Computed values

When the (100) surface of SrMgZnGa2 (I-4m2) (8.7 Å film) is calculated with HSE06 hybrid DFT, the mean density of states in a window of roughly ±0.2 eV centred on EF is 0.413 states/eV per atom.